Relaxed structures from a DFT study of Ru at the coincidence interface of Rh(111) with N-terminated wurtzite AlN(000-1)

They can include metastable forms and reference structures, such as a clean host or a free molecule. Learned potentials proposed many of the starting structures, and made any amorphous part.

A periodic cell (Al36N36Rh83Ru), relaxed in r2SCAN with the first 30 atoms held:
156
Lattice="8.0621 4.6547 0 -8.0621 4.6547 0 0 0 25.6194" pbc="T T T"
N -0.891 1.541 21.264
N -3.59 3.099 21.264
N 1.785 3.099 21.264
N -6.266 4.657 21.264
N -0.891 4.657 21.264
N 4.484 4.657 21.264
N -3.579 6.196 21.264
N 1.796 6.196 21.264
N -0.902 7.754 21.264
Al -2.676 1.566 21.894
Al 2.699 1.566 21.894
Al -0.02 3.099 21.894
Al 5.354 3.098 21.894
Al -2.676 4.632 21.894
Al 2.699 4.632 21.894
Al 0.011 6.221 21.894
Al 2.667 7.753 21.894
Al 0.012 9.287 21.894
Rh -1.791 3.099 24.238
Rh 3.584 3.099 24.238
Rh 0.897 7.754 24.238
Rh -0.451 0.773 24.287
Rh -4.474 3.101 24.287
Rh 0.9 3.101 24.287
Rh -5.821 5.422 24.287
Rh -3.138 5.429 24.287
Rh -0.447 5.422 24.287
Rh 2.237 5.428 24.287
Rh 4.928 5.422 24.287
Rh -1.787 7.756 24.287
Rh -3.124 2.306 0.844
Rh -0.442 2.341 0.846
Rh 2.25 2.307 0.845
Rh -7.187 4.647 0.845
Rh -1.813 4.647 0.844
Rh 3.562 4.647 0.844
Rh -3.13 6.996 0.845
Rh -0.436 6.962 0.844
Rh 2.245 6.996 0.844
Rh -4.48 4.649 0.858
Rh 6.268 4.649 0.859
Rh 0.894 4.65 0.858
Rh -1.787 1.548 3.035
Rh 0.894 1.547 3.031
Rh -5.827 3.879 3.035
Rh -3.14 3.87 3.033
Rh -0.453 3.878 3.034
Rh 2.236 3.869 3.035
Rh 4.923 3.88 3.033
Rh -4.475 6.202 3.034
Rh -1.793 6.202 3.029
Rh 0.9 6.201 3.033
Rh 3.582 6.202 3.028
Rh -0.451 8.524 3.034
Rh -0.448 0.772 5.236
Rh -4.483 3.098 5.233
Rh -1.797 3.1 5.225
Rh 0.892 3.096 5.236
Rh 3.582 3.1 5.225
Rh -5.828 5.427 5.236
Rh -3.137 5.426 5.232
Rh -0.452 5.426 5.232
Rh 2.238 5.425 5.232
Rh 4.924 5.427 5.232
Rh 0.893 7.75 5.225
Rh -1.794 7.753 5.232
Rh -3.142 2.326 7.425
Rh -0.446 2.313 7.435
Rh 2.224 2.323 7.436
Rh -4.478 4.648 7.437
Rh 6.263 4.648 7.437
Rh -7.164 4.659 7.435
Rh -1.789 4.65 7.422
Rh 0.893 4.655 7.437
Rh 3.584 4.651 7.425
Rh -3.141 6.971 7.422
Rh -0.456 6.983 7.422
Rh 2.235 6.974 7.425
Rh -1.746 1.541 9.621
Ru 0.89 1.546 9.65
Rh -3.156 3.85 9.617
Rh 2.204 3.835 9.621
Rh -5.846 3.921 9.62
Rh -0.458 3.892 9.611
Rh 4.91 3.9 9.617
Rh -4.464 6.197 9.612
Rh -1.797 6.201 9.633
Rh 0.921 6.199 9.618
Rh 3.579 6.201 9.632
Rh -0.464 8.514 9.611
Rh -1.8 3.099 11.718
Rh 3.576 3.098 11.717
Rh 0.888 7.751 11.717
Rh -0.405 0.671 11.8
Rh -4.602 3.095 11.812
Rh 0.778 3.106 11.802
Rh -3.081 5.325 11.81
Rh 2.294 5.327 11.81
Rh -5.765 5.517 11.801
Rh -0.396 5.528 11.811
Rh 4.978 5.527 11.811
Rh -1.916 7.75 11.811
N -0.007 0.011 13.827
N -5.354 3.096 13.835
N 0.019 3.092 13.83
N -2.698 4.666 13.831
N 2.676 4.666 13.832
N -5.389 6.184 13.829
N -0.012 6.181 13.833
N 5.362 6.181 13.834
N -2.667 7.75 13.834
Al -0.9 1.548 14.373
Al -3.577 3.096 14.374
Al 1.796 3.097 14.374
Al -6.273 4.643 14.374
Al -0.899 4.64 14.372
Al 4.475 4.641 14.374
Al -3.589 6.205 14.372
Al 1.787 6.205 14.374
Al -0.889 7.752 14.372
N -0.899 1.55 16.282
N -3.576 3.097 16.283
N 1.798 3.097 16.282
N -6.274 4.643 16.282
N -0.9 4.642 16.282
N 4.475 4.642 16.283
N -3.587 6.206 16.281
N 1.788 6.206 16.282
N -0.889 7.752 16.282
Al 0.002 3.097 16.868
Al -2.689 4.651 16.867
Al 2.686 4.651 16.868
Al -5.376 6.198 16.868
Al -0.002 6.198 16.867
Al 5.373 6.197 16.868
Al -2.685 7.751 16.867
Al 2.69 7.752 16.867
Al -0.001 9.305 16.868
N 0 3.098 18.77
N -2.687 4.65 18.77
N 2.688 4.649 18.77
N -5.374 6.201 18.77
N 0 6.201 18.77
N 5.375 6.201 18.77
N -2.687 7.752 18.77
N 2.688 7.753 18.77
N 0 9.304 18.77
Al -0.894 1.545 19.359
Al -3.585 3.098 19.358
Al 1.79 3.098 19.358
Al -6.269 4.651 19.358
Al -0.894 4.651 19.358
Al 4.48 4.651 19.358
Al -3.582 6.199 19.358
Al 1.793 6.2 19.358
Al -0.897 7.753 19.358

A periodic cell (Al36N36Rh83Ru), relaxed in r2SCAN with the first 30 atoms held:
156
Lattice="8.0621 4.6547 0 -8.0621 4.6547 0 0 0 25.6194" pbc="T T T"
N -0.891 1.541 21.264
N -3.59 3.099 21.264
N 1.785 3.099 21.264
N -6.266 4.657 21.264
N -0.891 4.657 21.264
N 4.484 4.657 21.264
N -3.579 6.196 21.264
N 1.796 6.196 21.264
N -0.902 7.754 21.264
Al -2.676 1.566 21.894
Al 2.699 1.566 21.894
Al -0.02 3.099 21.894
Al 5.354 3.098 21.894
Al -2.676 4.632 21.894
Al 2.699 4.632 21.894
Al 0.011 6.221 21.894
Al 2.667 7.753 21.894
Al 0.012 9.287 21.894
Rh -1.791 3.099 24.238
Rh 3.584 3.099 24.238
Rh 0.897 7.754 24.238
Rh -0.451 0.773 24.287
Rh -4.474 3.101 24.287
Rh 0.9 3.101 24.287
Rh -5.821 5.422 24.287
Rh -3.138 5.429 24.287
Rh -0.447 5.422 24.287
Rh 2.237 5.428 24.287
Rh 4.928 5.422 24.287
Rh -1.787 7.756 24.287
Rh -3.123 2.305 0.846
Rh -0.441 2.34 0.846
Rh 2.252 2.305 0.846
Rh -7.187 4.646 0.843
Rh -1.812 4.646 0.845
Rh 3.563 4.646 0.844
Rh -3.128 6.995 0.843
Rh -0.435 6.96 0.846
Rh 2.246 6.994 0.844
Rh -4.479 4.648 0.856
Rh 0.895 4.648 0.857
Rh 6.27 4.649 0.856
Rh -1.785 1.545 3.035
Rh 0.895 1.545 3.028
Rh -5.825 3.877 3.034
Rh -3.136 3.867 3.034
Rh -0.45 3.876 3.037
Rh 2.238 3.867 3.034
Rh 4.925 3.876 3.034
Rh -4.474 6.2 3.032
Rh -1.791 6.199 3.028
Rh 0.902 6.199 3.033
Rh 3.584 6.2 3.027
Rh -0.449 8.52 3.032
Rh -0.446 0.765 5.227
Rh -4.478 3.094 5.231
Rh -1.79 3.096 5.235
Rh 0.895 3.094 5.235
Rh 3.583 3.095 5.23
Rh -5.824 5.423 5.232
Rh -3.137 5.424 5.224
Rh -0.449 5.422 5.236
Rh 2.244 5.424 5.225
Rh 4.927 5.424 5.231
Rh -1.791 7.748 5.232
Rh 0.896 7.748 5.23
Rh -3.143 2.319 7.42
Rh -0.448 2.321 7.435
Rh 2.239 2.32 7.42
Rh -7.16 4.646 7.422
Rh -4.477 4.644 7.438
Rh -1.777 4.641 7.439
Rh 0.892 4.641 7.444
Rh 3.588 4.644 7.424
Rh 6.271 4.646 7.439
Rh -3.134 6.965 7.423
Rh -0.452 6.98 7.421
Rh 2.237 6.965 7.423
Rh -1.755 1.547 9.614
Rh 0.89 1.548 9.63
Rh -3.139 3.842 9.612
Rh 2.205 3.839 9.618
Rh -5.834 3.894 9.615
Ru -0.458 3.889 9.63
Rh 4.915 3.894 9.616
Rh -4.448 6.19 9.614
Rh -1.782 6.176 9.634
Rh 0.915 6.175 9.616
Rh 3.581 6.195 9.633
Rh -0.466 8.499 9.616
Rh -1.787 3.093 11.714
Rh 3.585 3.088 11.713
Rh 0.895 7.743 11.713
Rh -0.389 0.659 11.816
Rh -4.6 3.09 11.81
Rh 0.782 3.09 11.799
Rh -3.079 5.318 11.818
Rh 2.302 5.318 11.816
Rh -5.763 5.518 11.809
Rh -0.395 5.525 11.797
Rh 4.984 5.522 11.809
Rh -1.91 7.746 11.811
N -0.011 0.015 13.836
N -5.356 3.098 13.834
N 0.017 3.099 13.823
N -2.698 4.669 13.837
N 2.677 4.669 13.836
N -5.389 6.188 13.831
N -0.012 6.186 13.835
N 5.361 6.187 13.832
N -2.667 7.752 13.833
Al -0.902 1.554 14.373
Al -3.579 3.1 14.375
Al 1.796 3.102 14.375
Al -6.274 4.646 14.373
Al -0.899 4.647 14.373
Al 4.476 4.645 14.374
Al -3.589 6.209 14.375
Al 1.786 6.208 14.375
Al -0.889 7.754 14.375
N -0.9 1.555 16.282
N -3.577 3.1 16.284
N 1.796 3.1 16.282
N -6.274 4.645 16.282
N -0.9 4.644 16.282
N 4.475 4.645 16.283
N -3.588 6.209 16.283
N 1.788 6.209 16.284
N -0.89 7.755 16.284
Al 0.001 3.1 16.869
Al -2.689 4.654 16.868
Al 2.686 4.654 16.868
Al 8.06 4.654 16.867
Al -5.377 6.201 16.868
Al -0.002 6.201 16.867
Al 5.373 6.2 16.868
Al -2.685 7.754 16.868
Al 2.689 7.754 16.868
N 0 3.099 18.771
N -2.687 4.651 18.77
N 2.687 4.651 18.77
N -5.375 6.203 18.77
N 0 6.203 18.77
N 5.375 6.203 18.771
N -2.688 7.754 18.771
N 2.687 7.754 18.771
N 0 9.306 18.77
Al -0.895 1.546 19.359
Al -3.585 3.1 19.358
Al 1.79 3.099 19.359
Al -6.27 4.653 19.359
Al -0.895 4.653 19.359
Al 4.48 4.652 19.359
Al -3.582 6.201 19.358
Al 1.792 6.201 19.358
Al -0.898 7.754 19.358

A periodic cell (Al36N36Rh83Ru), relaxed in r2SCAN with the first 30 atoms held:
156
Lattice="8.0621 4.6547 0 -8.0621 4.6547 0 0 0 25.6194" pbc="T T T"
N -0.891 1.541 21.264
N -3.59 3.099 21.264
N 1.785 3.099 21.264
N -6.266 4.657 21.264
N -0.891 4.657 21.264
N 4.484 4.657 21.264
N -3.579 6.196 21.264
N 1.796 6.196 21.264
N -0.902 7.754 21.264
Al -2.676 1.566 21.894
Al 2.699 1.566 21.894
Al -0.02 3.099 21.894
Al 5.354 3.098 21.894
Al -2.676 4.632 21.894
Al 2.699 4.632 21.894
Al 0.011 6.221 21.894
Al 2.667 7.753 21.894
Al 0.012 9.287 21.894
Rh -1.791 3.099 24.238
Rh 3.584 3.099 24.238
Rh 0.897 7.754 24.238
Rh -0.451 0.773 24.287
Rh -4.474 3.101 24.287
Rh 0.9 3.101 24.287
Rh -5.821 5.422 24.287
Rh -3.138 5.429 24.287
Rh -0.447 5.422 24.287
Rh 2.237 5.428 24.287
Rh 4.928 5.422 24.287
Rh -1.787 7.756 24.287
Rh -3.126 2.305 0.845
Rh -0.444 2.34 0.846
Rh 2.249 2.305 0.846
Rh -7.19 4.646 0.844
Rh -1.815 4.646 0.844
Rh 3.56 4.646 0.844
Rh -3.131 6.995 0.845
Rh -0.438 6.96 0.844
Rh 2.243 6.995 0.845
Rh -4.482 4.648 0.857
Rh 0.892 4.648 0.858
Rh 6.267 4.649 0.857
Rh -1.791 1.545 3.035
Rh 0.89 1.545 3.028
Rh -5.831 3.877 3.033
Rh -3.142 3.867 3.034
Rh -0.456 3.877 3.035
Rh 2.232 3.867 3.034
Rh 4.918 3.877 3.034
Rh -4.477 6.199 3.034
Rh -1.797 6.2 3.027
Rh 0.896 6.201 3.035
Rh 3.578 6.2 3.028
Rh -0.455 8.522 3.033
Rh -0.453 0.768 5.232
Rh -4.486 3.094 5.233
Rh -1.799 3.096 5.232
Rh 0.888 3.094 5.232
Rh 3.575 3.096 5.23
Rh -5.832 5.423 5.232
Rh -3.145 5.425 5.225
Rh -0.457 5.422 5.234
Rh 2.234 5.422 5.232
Rh 4.92 5.424 5.228
Rh -1.799 7.748 5.233
Rh 0.888 7.746 5.224
Rh -3.148 2.323 7.424
Rh -0.458 2.313 7.422
Rh 2.226 2.323 7.423
Rh -7.169 4.643 7.416
Rh -4.487 4.646 7.439
Rh -1.796 4.647 7.421
Rh 0.888 4.646 7.438
Rh 3.583 4.649 7.418
Rh 6.263 4.646 7.436
Rh -3.145 6.966 7.424
Rh -0.462 6.977 7.422
Rh 2.229 6.969 7.424
Rh -1.783 1.533 9.613
Rh -3.165 3.846 9.617
Rh 2.205 3.843 9.627
Rh -5.849 3.901 9.619
Rh -0.459 3.892 9.637
Rh 4.902 3.898 9.615
Rh -4.455 6.19 9.617
Rh -1.802 6.195 9.635
Rh 0.915 6.201 9.612
Rh 3.568 6.197 9.638
Rh -0.478 8.502 9.614
Rh 0.88 1.552 9.651
Rh -1.795 3.093 11.716
Rh 3.572 3.091 11.717
Rh 0.873 7.745 11.716
Rh -0.387 0.673 11.817
Rh -4.617 3.09 11.817
Ru 0.756 3.092 11.752
Rh -3.095 5.319 11.815
Rh 2.281 5.306 11.825
Rh -5.782 5.539 11.817
Rh -0.389 5.506 11.812
Rh 4.968 5.522 11.814
Rh -1.919 7.75 11.815
N -0.005 0.014 13.836
N -5.349 3.098 13.841
N 0.039 3.097 13.799
N -2.691 4.668 13.836
N 2.681 4.669 13.845
N -5.384 6.189 13.84
N -0.007 6.186 13.831
N 5.369 6.188 13.833
N -2.664 7.753 13.837
Al -0.892 1.556 14.369
Al -3.573 3.101 14.376
Al 1.807 3.102 14.387
Al -6.269 4.644 14.376
Al -0.89 4.642 14.369
Al 4.482 4.646 14.375
Al -3.582 6.207 14.375
Al 1.791 6.21 14.378
Al -0.887 7.754 14.375
N -0.894 1.557 16.279
N -3.573 3.1 16.285
N 1.799 3.1 16.288
N -6.271 4.645 16.284
N -0.894 4.642 16.278
N 4.479 4.645 16.284
N -3.584 6.208 16.284
N 1.79 6.209 16.286
N -0.886 7.754 16.284
Al -5.369 3.1 16.869
Al 0.004 3.099 16.873
Al -8.06 4.654 16.867
Al -2.684 4.653 16.867
Al 2.69 4.655 16.87
Al -5.373 6.199 16.87
Al 0.001 6.2 16.868
Al 5.378 6.201 16.867
Al -2.682 7.754 16.869
N 0.002 3.099 18.773
N -2.684 4.651 18.77
N 2.69 4.651 18.771
N -5.372 6.202 18.771
N 0.002 6.202 18.77
N 5.378 6.202 18.77
N -2.685 7.754 18.771
N 2.69 7.754 18.771
N 0.002 9.306 18.77
Al -0.893 1.546 19.36
Al -3.583 3.099 19.358
Al 1.792 3.099 19.36
Al -6.268 4.652 19.359
Al -0.893 4.653 19.36
Al 4.482 4.653 19.359
Al -3.58 6.2 19.359
Al 1.794 6.201 19.359
Al -0.896 7.754 19.359

A periodic cell (Al36N36Rh83Ru), relaxed in r2SCAN with the first 30 atoms held:
156
Lattice="8.0621 4.6547 0 -8.0621 4.6547 0 0 0 25.6194" pbc="T T T"
N -0.891 1.541 21.264
N -3.59 3.099 21.264
N 1.785 3.099 21.264
N -6.266 4.657 21.264
N -0.891 4.657 21.264
N 4.484 4.657 21.264
N -3.579 6.196 21.264
N 1.796 6.196 21.264
N -0.902 7.754 21.264
Al -2.676 1.566 21.894
Al 2.699 1.566 21.894
Al -0.02 3.099 21.894
Al 5.354 3.098 21.894
Al -2.676 4.632 21.894
Al 2.699 4.632 21.894
Al 0.011 6.221 21.894
Al 2.667 7.753 21.894
Al 0.012 9.287 21.894
Rh -1.791 3.099 24.238
Rh 3.584 3.099 24.238
Rh 0.897 7.754 24.238
Rh -0.451 0.773 24.287
Rh -4.474 3.101 24.287
Rh 0.9 3.101 24.287
Rh -5.821 5.422 24.287
Rh -3.138 5.429 24.287
Rh -0.447 5.422 24.287
Rh 2.237 5.428 24.287
Rh 4.928 5.422 24.287
Rh -1.787 7.756 24.287
Rh -3.124 2.307 0.844
Rh -0.442 2.341 0.845
Rh 2.251 2.307 0.846
Rh -7.188 4.647 0.844
Rh -1.812 4.647 0.844
Rh 3.562 4.647 0.845
Rh -3.129 6.996 0.846
Rh -0.436 6.961 0.844
Rh 2.246 6.996 0.845
Rh 0.895 4.649 0.856
Rh 6.269 4.649 0.856
Rh -4.48 4.65 0.856
Rh -1.787 1.547 3.032
Rh 0.893 1.547 3.029
Rh -5.827 3.88 3.033
Rh -3.138 3.869 3.032
Rh -0.452 3.879 3.032
Rh 2.237 3.869 3.034
Rh 4.923 3.879 3.034
Rh -4.474 6.202 3.034
Rh -1.792 6.201 3.029
Rh 0.901 6.202 3.033
Rh 3.582 6.204 3.029
Rh -0.451 8.524 3.033
Rh -0.446 0.773 5.226
Rh -4.481 3.094 5.227
Rh -1.794 3.098 5.23
Rh 0.894 3.098 5.232
Rh 3.581 3.098 5.231
Rh -5.825 5.427 5.231
Rh -3.137 5.426 5.232
Rh -0.454 5.428 5.226
Rh 2.239 5.425 5.232
Rh 4.924 5.426 5.231
Rh -1.795 7.753 5.232
Rh 0.894 7.753 5.23
Rh -3.142 2.327 7.422
Rh -0.452 2.317 7.422
Rh 2.233 2.327 7.425
Rh -4.481 4.646 7.429
Rh -7.163 4.652 7.423
Rh -1.789 4.652 7.421
Rh 0.89 4.653 7.429
Rh 3.586 4.651 7.424
Rh 6.271 4.652 7.429
Rh -3.139 6.973 7.424
Rh -0.456 6.982 7.424
Rh 2.236 6.972 7.423
Rh -1.766 1.542 9.615
Rh 0.884 1.544 9.632
Rh 2.226 3.845 9.635
Rh -5.837 3.904 9.615
Rh -3.157 3.853 9.614
Rh -0.461 3.902 9.614
Rh 4.902 3.898 9.634
Rh -4.45 6.207 9.635
Rh -1.789 6.196 9.632
Rh 0.924 6.196 9.616
Rh 3.581 6.21 9.631
Rh -0.471 8.505 9.615
Rh -1.798 3.098 11.716
Ru 3.577 3.098 11.681
Rh 0.889 7.754 11.713
Rh -0.396 0.671 11.809
Rh -4.6 3.098 11.81
Rh 0.783 3.099 11.816
Rh -3.087 5.332 11.815
Rh 2.302 5.312 11.815
Rh -5.76 5.54 11.816
Rh -0.392 5.525 11.81
Rh 4.978 5.518 11.816
Rh -1.93 7.751 11.817
N -0.009 0.011 13.831
N -5.355 3.095 13.833
N 0.02 3.094 13.836
N -2.696 4.666 13.834
N 2.682 4.66 13.836
N -5.384 6.189 13.837
N -0.012 6.183 13.833
N 5.362 6.182 13.836
N -2.674 7.749 13.839
Al -0.9 1.549 14.373
Al -3.577 3.097 14.374
Al 1.794 3.098 14.382
Al -6.273 4.643 14.372
Al -0.899 4.642 14.374
Al 4.478 4.644 14.382
Al -3.586 6.201 14.382
Al 1.788 6.203 14.372
Al -0.891 7.752 14.373
N -0.899 1.551 16.283
N -3.576 3.097 16.283
N 1.799 3.097 16.287
N -6.274 4.643 16.282
N -0.899 4.642 16.283
N 4.476 4.642 16.287
N -3.587 6.206 16.287
N 1.788 6.205 16.281
N -0.889 7.752 16.282
Al 0.002 3.097 16.869
Al -2.688 4.65 16.87
Al 2.686 4.651 16.871
Al -5.376 6.198 16.871
Al -0.001 6.198 16.867
Al 5.374 6.199 16.869
Al -2.684 7.751 16.871
Al 2.69 7.752 16.867
Al -0.001 9.305 16.867
N 0 3.098 18.771
N -2.687 4.649 18.771
N 2.688 4.65 18.772
N -5.374 6.201 18.772
N 0.001 6.201 18.77
N 5.375 6.201 18.771
N -2.687 7.752 18.772
N 2.688 7.753 18.77
N 0.001 9.304 18.77
Al -0.894 1.545 19.359
Al -3.585 3.098 19.359
Al 1.79 3.098 19.36
Al -6.269 4.651 19.359
Al -0.894 4.651 19.359
Al 4.481 4.651 19.36
Al -3.582 6.199 19.359
Al 1.793 6.2 19.359
Al -0.897 7.753 19.359

A slab (Al36N36Rh84Ru, net moment 5 μB), relaxed in r2SCAN with the first 30 atoms held:
157
Lattice="8.0621 4.6547 0 -8.0621 4.6547 0 0 0 36.51" pbc="T T F"
N -0.891 1.541 13.892
N -3.589 3.099 13.892
N 1.785 3.099 13.892
N -6.266 4.657 13.892
N -0.891 4.657 13.892
N 4.484 4.657 13.892
N -3.578 6.196 13.892
N 1.796 6.196 13.892
N -0.902 7.754 13.892
Al -2.676 1.566 14.522
Al 2.699 1.566 14.522
Al -0.02 3.099 14.522
Al 5.354 3.098 14.522
Al -2.675 4.632 14.522
Al 2.699 4.632 14.522
Al 0.012 6.221 14.522
Al 2.667 7.753 14.522
Al 0.012 9.287 14.522
Rh -0.451 0.773 16.915
Rh -4.474 3.101 16.915
Rh -1.79 3.099 16.866
Rh 0.9 3.101 16.915
Rh 3.584 3.099 16.866
Rh -5.821 5.422 16.915
Rh -3.138 5.429 16.915
Rh -0.447 5.422 16.915
Rh 2.237 5.428 16.915
Rh 4.928 5.422 16.915
Rh -1.787 7.756 16.915
Rh 0.897 7.754 16.866
Ru 3.538 3.021 5.359
N 2.767 1.684 6.406
N 5.228 3.138 6.447
N 2.796 4.542 6.447
N -0.013 0.009 6.49
N -5.356 3.093 6.491
N 0.013 3.111 6.536
N -2.683 4.667 6.535
N -0.005 6.192 6.607
N -2.67 1.577 6.716
Al -6.314 4.573 6.883
Al 1.855 6.217 6.889
Al -0.913 7.815 6.889
Al -0.813 1.565 6.956
Al -3.608 3.179 6.957
Al -0.935 4.581 6.97
Al 1.664 3.15 7.14
Al -3.474 6.116 7.14
Al 4.509 4.702 7.198
N -0.907 1.551 8.944
N -3.573 3.09 8.944
N -6.251 4.682 8.861
N -0.891 4.658 8.946
N 1.796 6.163 8.859
N -0.931 7.737 8.859
N 1.81 3.099 8.994
N 4.483 4.656 9.04
N -3.59 6.217 8.993
Al 2.685 7.753 9.406
Al 0.002 9.302 9.405
Al -2.671 1.574 9.532
Al -0.02 3.101 9.487
Al -2.674 4.634 9.487
Al 2.679 4.66 9.547
Al -5.382 6.189 9.531
Al -0.001 6.199 9.453
Al -2.674 7.75 9.547
N -2.682 1.554 11.436
N 0 3.099 11.411
N -2.686 4.649 11.411
N 2.684 4.655 11.437
N -5.376 6.198 11.429
N 0.006 6.212 11.386
N -2.68 7.752 11.437
N 2.679 7.751 11.367
N 0.004 9.296 11.366
Al -0.885 1.538 11.966
Al -3.595 3.103 11.966
Al 1.784 3.097 11.983
Al -6.275 4.64 11.963
Al -0.891 4.657 11.965
Al 4.484 4.658 11.985
Al -3.579 6.193 11.983
Al 1.79 6.212 11.975
Al -0.885 7.757 11.975
Rh -3.124 2.305 19.093
Rh -0.442 2.341 19.093
Rh 2.25 2.306 19.093
Rh -7.188 4.647 19.093
Rh -4.48 4.649 19.105
Rh -1.813 4.647 19.093
Rh 0.894 4.649 19.105
Rh 3.562 4.647 19.093
Rh 6.269 4.649 19.105
Rh -3.13 6.995 19.093
Rh -0.437 6.96 19.093
Rh 2.245 6.995 19.093
Rh -1.786 1.546 21.281
Rh 0.893 1.546 21.276
Rh -5.83 3.879 21.281
Rh -3.141 3.865 21.281
Rh -0.455 3.879 21.281
Rh 2.234 3.865 21.281
Rh 4.92 3.879 21.281
Rh -4.474 6.2 21.281
Rh -1.795 6.2 21.276
Rh 0.901 6.2 21.281
Rh 3.58 6.2 21.276
Rh -0.454 8.52 21.281
Rh -0.451 0.77 23.478
Rh -4.482 3.096 23.478
Rh -1.795 3.096 23.478
Rh 0.893 3.096 23.478
Rh 3.58 3.096 23.478
Rh -5.827 5.424 23.478
Rh -3.138 5.425 23.478
Rh -0.452 5.424 23.478
Rh 2.236 5.425 23.478
Rh 4.922 5.424 23.478
Rh -1.794 7.751 23.478
Rh 0.893 7.751 23.478
Rh -3.139 2.321 25.683
Rh -0.451 2.32 25.683
Rh 2.236 2.321 25.683
Rh -7.169 4.648 25.683
Rh -4.482 4.648 25.683
Rh -1.794 4.648 25.683
Rh 0.892 4.648 25.683
Rh 3.581 4.648 25.683
Rh 6.267 4.648 25.683
Rh -3.138 6.975 25.683
Rh -0.451 6.976 25.683
Rh 2.236 6.975 25.683
Rh -1.795 1.545 27.862
Rh 0.892 1.545 27.863
Rh -5.826 3.872 27.862
Rh -3.138 3.873 27.862
Rh -0.451 3.872 27.862
Rh 2.236 3.873 27.863
Rh 4.924 3.872 27.862
Rh -4.483 6.2 27.862
Rh -1.795 6.199 27.863
Rh 0.892 6.2 27.862
Rh 3.58 6.2 27.863
Rh -0.451 8.527 27.862
Rh -0.454 0.767 30.015
Rh -4.485 3.095 30.016
Rh -1.798 3.095 30.015
Rh 0.89 3.095 30.016
Rh 3.577 3.095 30.015
Rh -5.829 5.422 30.015
Rh -3.141 5.422 30.015
Rh -0.454 5.422 30.015
Rh 2.234 5.422 30.015
Rh 4.921 5.422 30.015
Rh -1.798 7.75 30.015
Rh 0.89 7.749 30.015
